Computed values

At the HISS level, P on the N site (P_N) (site 5 of 7) in tetragonal Hf3Zr3TiN7 [I4mm] (14.3% P doping) shows a near-Fermi-level density of states (DOS, window half-width ≈ 0.4 eV) of 0.260 states/eV per atom.
At the HSE06 level, B on the O site (B_O) in cubic La3GaO [Pm-3m] (1 out of 8) shows a near-Fermi-level density of states (DOS, window half-width ≈ 0.4 eV) of 0.460 states/eV per atom.
According to LDA, a neutral C vacancy defect (Vac_C) (next to 6 Mo) in trigonal NbMo3Al2C2 [P3m1] (supercell of 32 atoms) has a near-Fermi-level density of states (DOS, window half-width ≈ 0.4 eV) of 0.466 states/eV per atom.
According to PBEsol, trigonal Au3Cu5Sn8 [P3m1] has a near-Fermi-level density of states (DOS, window half-width ≈ 0.4 eV) of 0.342 states/eV per atom.
According to SG4, orthorhombic ordered AgNbSe2.5S0.5 [Amm2] has a near-Fermi-level density of states (DOS, window half-width ≈ 0.4 eV) of 0.191 states/eV per atom.
According to PBEsol, L12 TaCo3 has a near-Fermi-level density of states (DOS, window half-width ≈ 0.4 eV) of 1.089 states/eV per atom.
At the r²SCAN level, In on the Si site (In_Si) in rhombohedral SrNiSi2 [R-3m] (1 out of 16) shows a near-Fermi-level density of states (DOS, window half-width ≈ 0.4 eV) of 0.374 states/eV per atom.
According to rVV10, a neutral Se vacancy defect (Vac_Se) (site 7 of 8) in trigonal ordered NbW0.5Mo0.5Se4 [P3m1] (supercell of 36 atoms) has a near-Fermi-level density of states (DOS, window half-width ≈ 0.4 eV) of 0.398 states/eV per atom.
At the r²SCAN level, a neutral C vacancy defect (Vac_C) in hexagonal Sc4InGeC2 [P-6m2] (supercell of 32 atoms) shows a near-Fermi-level density of states (DOS, window half-width ≈ 0.4 eV) of 0.385 states/eV per atom.
At the r²SCAN-L level, Mo3ReS7Te [Pm] shows a near-Fermi-level density of states (DOS, window half-width ≈ 0.4 eV) of 0.267 states/eV per atom, a spin polarisation of the electronic states near the Fermi level of 9.51 % and a highest spin magnetic moment among all atomic sites of 0.317 μB.
According to r²SCAN, RuIr7 [Fm-3m] has a near-Fermi-level density of states (DOS, window half-width ≈ 0.4 eV) of 0.913 states/eV per atom.
At the r²SCAN level, trigonal TaMo3CN3 [P3m1] shows a near-Fermi-level density of states (DOS, window half-width ≈ 0.4 eV) of 0.323 states/eV per atom.
According to HSE06, a neutral Pd vacancy in PdZn5 [P-62m] (36-atom cell) has a near-Fermi-level density of states (DOS, window half-width ≈ 0.4 eV) of 0.222 states/eV per atom.
According to r²SCAN, Cd on the Au site (Cd_Au) in tetragonal Au4Cu4Ge [I4/mmm] (1 out of 12) has a near-Fermi-level density of states (DOS, window half-width ≈ 0.4 eV) of 0.278 states/eV per atom.
At the r²SCAN level, neutral antisite Ga on the Ru sublattice (Ga_Ru) in cubic TaRuCoGa [F-43m] (supercell of 32 atoms) shows a near-Fermi-level density of states (DOS, window half-width ≈ 0.4 eV) of 0.347 states/eV per atom, a spin polarisation of the electronic states near the Fermi level of 76.77 %, a net spin magnetisation per cell of 9 μB and a highest spin magnetic moment among all atomic sites of 1.321 μB.
According to HISS, hexagonal CaAl2Si2 [P63/mmc] has a near-Fermi-level density of states (DOS, window half-width ≈ 0.4 eV) of 0.075 states/eV per atom.
According to PBEsol, Ta on the Nb site (Ta_Nb) in tetragonal TiNb2Sn [P42/mmc] (1 out of 16) has a near-Fermi-level density of states (DOS, window half-width ≈ 0.4 eV) of 1.240 states/eV per atom.
At the MS0 level, Ti on the Au site (Ti_Au) in hexagonal NbAu2 [P6/mmm] (1 out of 18) shows a near-Fermi-level density of states (DOS, window half-width ≈ 0.4 eV) of 0.496 states/eV per atom, a spin polarisation of the electronic states near the Fermi level of 10.18 % and a highest spin magnetic moment among all atomic sites of 0.740 μB.
According to LDA, Zn on the Al site (Zn_Al) (site 2 of 2) in trigonal Ag3CuAl2 [P3m1] (1 out of 8) has a near-Fermi-level density of states (DOS, window half-width ≈ 0.4 eV) of 0.271 states/eV per atom.
According to r²SCAN+D3(BJ)-ATM, neutral H in an interstitial position (H_i) in tetragonal Ca2AgIn5 [I4/mmm] (supercell of 32 atoms) has a near-Fermi-level density of states (DOS, window half-width ≈ 0.4 eV) of 0.403 states/eV per atom.
At the rev-vdW-DF2 level, Ir on the Ru site (Ir_Ru) in trigonal RuNiCu [P3m1] (1 out of 9) shows a near-Fermi-level density of states (DOS, window half-width ≈ 0.4 eV) of 1.186 states/eV per atom.
According to r²SCAN+SOC, Sr on the Ba site (Sr_Ba) (3-fold site) in rhombohedral Ba4O3 [R-3m] (1 out of 16) has a near-Fermi-level density of states (DOS, window half-width ≈ 0.4 eV) of 0.376 states/eV per atom.
According to mTASK, orthorhombic Mn3Ir2Pt10Ga [Pmm2] (short dopant–dopant distance) has a near-Fermi-level density of states (DOS, window half-width ≈ 0.4 eV) of 0.622 states/eV per atom, a spin polarisation of the electronic states near the Fermi level of 9.75 %, a net spin magnetisation per cell of 13.46 μB and a highest spin magnetic moment among all atomic sites of 4.364 μB.
According to rVV10, Al on the Ta site (Al_Ta) in rhombohedral TaS2 [R-3m] (1 out of 8) has a near-Fermi-level density of states (DOS, window half-width ≈ 0.4 eV) of 0.413 states/eV per atom.